DFT-PBE run on Zn2SnCuO4 (space group C2/m) finished: DOS within ~0.2 eV of EF = 0.211 states/eV per atom